Simulation summary

planar-constrained hexagonal h-AlN with 16.7% of the cations replaced by Zn and 16.7% by Ti, pinned to the wurtzite polymorph's (0001) surface mesh, biaxial in-plane strain of 0%, cation disorder from a single Al32Zn8Ti8N48 SQS | HSE06 on r2SCAN+rVV10 geometries (remark: not checked against measurements) | VBM relative to the wurtzite film's VBM (anion-aligned): 0.71 eV | conduction-band edge referenced to that of the wurtzite film, with anion-site alignment: -0.28 eV
planar-constrained hexagonal h-AlN with 16.7% of the cations replaced by Ca and 16.7% by Si, pinned to the wurtzite polymorph's (0001) surface mesh, biaxial in-plane strain of +2%, cation disorder from a single Al32Ca8Si8N48 SQS | HSE06 on r2SCAN+rVV10 geometries (remark: not checked against measurements) | VBM relative to the wurtzite film's VBM (anion-aligned): 0.37 eV | conduction-band edge referenced to that of the wurtzite film, with anion-site alignment: 0.52 eV
h-BN-like AlN with 33.3% Y substitution on the cation sublattice, layers constrained to be planar, pinned to the wurtzite polymorph's (0001) surface mesh, biaxial in-plane strain of 0%, cation disorder from a single Al32Y16N48 SQS | HSE06 on r2SCAN+rVV10 geometries (remark: not checked against measurements) | VBM relative to the wurtzite film's VBM (anion-aligned): 0.75 eV | conduction-band edge referenced to that of the wurtzite film, with anion-site alignment: -0.40 eV